DFT results

Compound, Space group, System, Theory, Remark, Result
SiGe, R3m, "Ga substituting for Si (next to 1 Ge and 3 Si), under +0.5% of biaxial strain in the (0001) plane ({111} on the underlying cubic axes), 1 in 16", DFT-PBEsol, doubtful, average bond length at the dopant site (4 nearest neighbors) 2.402 Å
Si5Ge3Sn2, R3m, "Mn substituting for Si (site 2 of 5), 20% Mn", DFT-PBE, -, average bond length at the dopant site (4 nearest neighbors) 2.365 Å; per-atom volume change ΔV/V0 -12.58 %
LaSi2NbO8, I-4m2, "silicon-site germanium (site 1 of 2), 1 of 8 replaced", DFT-PBEsol, doubtful, average bond length at the dopant site (4 nearest neighbors) 1.748 Å
SnGeCSi9, Cm, "Co substituting for Si (site 6 of 9), 5.56% Co", DFT-PBEsol, -, average bond length at the dopant site (4 nearest neighbors) 2.182 Å; per-atom volume change ΔV/V0 -6.303 %
VSiC2, P3m1, "Ga substituting for Si, 1 in 9", DFT-PBE, doubtful, average bond length at the dopant site (4 nearest neighbors) 2.047 Å
SiO2, P-1, "silicon-site bismuth (site 1 of 2), 1 of 12 replaced", DFT-PBE, -, average bond length at the dopant site (4 nearest neighbors) 2.116 Å; per-atom volume change ΔV/V0 6.958 %
cubic Ag2O, Pn-3m, "F substituting for O, 25% F", DFT-PBE, -, average bond length at the dopant site (4 nearest neighbors) 2.409 Å; per-atom volume change ΔV/V0 -6.464 %
β-GaAlO3, -, "oxygen-site chlorine (next to 3 Al and 1 Ga), Cl doping level: 16.7%", DFT-PBEsol, -, average bond length at the dopant site (4 nearest neighbors) 2.775 Å; per-atom volume change ΔV/V0 65.66 %
B2Al3P4As, R3m, "phosphorus-site oxygen (site 2 of 4), 1 of 16 replaced", DFT (r2SCAN), -, average bond length at the dopant site (4 nearest neighbors) 2.264 Å; per-atom volume change ΔV/V0 0.690 %
SnSiO4, P21, "Ge substituting for Sn, 1 in 6", DFT-PBEsol, doubtful, average bond length at the dopant site (4 nearest neighbors) 1.739 Å
BiCuSeO, P4/nmm, "selenium-site bromine, 1 of 8 replaced", DFT-PBE, -, average bond length at the dopant site (4 nearest neighbors) 3.266 Å; per-atom volume change ΔV/V0 3.739 %
cristobalite-like BPO4, -, "boron-site mercury, 1 of 8 replaced", DFT (r2SCAN), -, average bond length at the dopant site (4 nearest neighbors) 2.109 Å; per-atom volume change ΔV/V0 5.094 %
ordered Ge0.25Si0.75, R3m, "silicon-site gallium (next to 4 Si), +1% biaxial strain in the (0001) plane (cubic {111}), 2.08% Ga substitution", DFT-PBEsol, doubtful, average bond length at the dopant site (4 nearest neighbors) 2.398 Å
Ge3As4, I-43d, "germanium-site aluminum, 1 of 12 replaced", DFT (r2SCAN), -, average bond length at the dopant site (4 nearest neighbors) 2.488 Å; per-atom volume change ΔV/V0 -0.080 %
Rb2TeSe4, C2/m, "Nb substituting for Te, 25% Nb", DFT (r2SCAN), -, average bond length at the dopant site (4 nearest neighbors) 2.511 Å; per-atom volume change ΔV/V0 2.842 %
ScBi2FeO6, R3, "oxygen-site chlorine (site 1 of 2), Cl doping level: 4.17%", DFT (r2SCAN), not the ground state, average bond length at the dopant site (4 nearest neighbors) 2.881 Å; per-atom volume change ΔV/V0 10.96 %
Ge3Si, R3m, "Bi substituting for Ge (next to 4 Ge), 1 in 21", DFT (r2SCAN), -, average bond length at the dopant site (4 nearest neighbors) 2.706 Å
Ga2NP, R3m, "nitrogen-site oxygen, 1 of 7 replaced", DFT-PBEsol, "doubtful: the cells may differ in a second way, such as a distortion that only some of them made, so their differences needn't come from the stated change", average bond length at the dopant site (4 nearest neighbors) 2.307 Å
Li3NbS4, P-43m, "lithium-site gallium, Ga doping level: 8.33%", DFT (r2SCAN), -, average bond length at the dopant site (4 nearest neighbors) 2.623 Å; per-atom volume change ΔV/V0 3.458 %
BaCu2Se2, I4/mmm, "Br substituting for Se, 1 in 10", DFT-PBE, -, average bond length at the dopant site (4 nearest neighbors) 3.378 Å; per-atom volume change ΔV/V0 4.348 %